{"compound": "NH2 adsorbed on low-cristobalite SiO2(101) with a surface Si–H density of 4.9 nm⁻²", "system": "0.61 intact molecules per nm²", "method": "r²SCAN+rVV10", "remark": "at best metastable, as a reacted form is lower in r2SCAN+rVV10", "distortion energy of the surface on adsorption [eV]": 0.00, "distortion energy of the adsorbate, E_dist,ads [eV]": 0.00, "interaction energy between the deformed adsorbate and the deformed surface [eV]": -0.14, "nonlocal vdW term of the adsorption energy [eV]": -0.07, "ΔZPE of adsorption [eV]": 0.04, "ω_max of the adsorbate (harmonic) [cm-1]": 3451}
{"compound": "NMe3 adsorbed on Si(111), with one H on each top Si atom", "system": "0.87 intact molecules per nm²", "method": "r²SCAN+rVV10", "distortion energy of the surface on adsorption [eV]": 0.01, "distortion energy of the adsorbate, E_dist,ads [eV]": 0.00, "interaction energy between the deformed adsorbate and the deformed surface [eV]": -0.31, "nonlocal vdW term of the adsorption energy [eV]": -0.21}
{"compound": "MoO2Cl2 adsorbed on bare monoclinic ZrO2(001)", "system": "coverage 0.93 per nm², intact", "method": "r²SCAN+rVV10", "remark": "partly dissociated, with a bond stretched by over 18%; the surface is metastable, as it has a lower form; at best metastable, as a reacted form is lower in r2SCAN+rVV10; a bond of the surface opens", "distortion energy of the surface on adsorption [eV]": 3.69, "distortion energy of the adsorbate, E_dist,ads [eV]": 3.21, "interaction energy between the deformed adsorbate and the deformed surface [eV]": -10.42, "nonlocal vdW term of the adsorption energy [eV]": -0.60, "ΔZPE of adsorption [eV]": 0.04, "ω_max of the adsorbate (harmonic) [cm-1]": 836}
{"compound": "graphite(0001) with adsorbed BCl3", "system": "0.77 intact molecules per nm²", "method": "r²SCAN+rVV10", "distortion energy of the surface on adsorption [eV]": 0.00, "distortion energy of the adsorbate, E_dist,ads [eV]": 0.00, "interaction energy between the deformed adsorbate and the deformed surface [eV]": -0.42, "nonlocal vdW term of the adsorption energy [eV]": -0.29, "ΔZPE of adsorption [eV]": 0.01, "ω_max of the adsorbate (harmonic) [cm-1]": 943}
{"compound": "SiH(NMe2)3 adsorbed on hydroxylated monoclinic HfO2(001), with 7.6 bridging OH per nm²", "system": "0.95 intact molecules per nm²", "method": "r²SCAN+rVV10", "distortion energy of the surface on adsorption [eV]": 0.15, "distortion energy of the adsorbate, E_dist,ads [eV]": 0.16, "interaction energy between the deformed adsorbate and the deformed surface [eV]": -1.40, "nonlocal vdW term of the adsorption energy [eV]": -0.67}
{"compound": "SiMe3Cl adsorbed on AlN(10-10), with one OH on each top Al and one H on each top N", "system": "1.08 intact molecules per nm²", "method": "r²SCAN+rVV10", "remark": "the surface is metastable, as it has a lower form", "distortion energy of the surface on adsorption [eV]": 0.06, "distortion energy of the adsorbate, E_dist,ads [eV]": 0.01, "interaction energy between the deformed adsorbate and the deformed surface [eV]": -0.55, "nonlocal vdW term of the adsorption energy [eV]": -0.31}
{"compound": "CH4 adsorbed on amorphous Si3N4 (F: 4.3 nm⁻², NH: 4.3 nm⁻²)", "system": "0.86 intact molecules per nm²", "method": "r²SCAN+rVV10", "remark": "one small patch, and a learned potential made the glass; the surface is metastable, as it has a lower form", "distortion energy of the surface on adsorption [eV]": 0.00, "distortion energy of the adsorbate, E_dist,ads [eV]": 0.00, "interaction energy between the deformed adsorbate and the deformed surface [eV]": -0.23, "nonlocal vdW term of the adsorption energy [eV]": -0.14, "ΔZPE of adsorption [eV]": 0.03, "ω_max of the adsorbate (harmonic) [cm-1]": 3140}
{"compound": "ZrCl4 on 1 ML H-capped 4H-SiC(000-1) (one H atop each top C)", "system": "1.02 intact molecules per nm²", "method": "r²SCAN+rVV10", "distortion energy of the surface on adsorption [eV]": 0.00, "distortion energy of the adsorbate, E_dist,ads [eV]": 0.00, "interaction energy between the deformed adsorbate and the deformed surface [eV]": -0.39, "nonlocal vdW term of the adsorption energy [eV]": -0.31, "ΔZPE of adsorption [eV]": 0.01, "ω_max of the adsorbate (harmonic) [cm-1]": 425}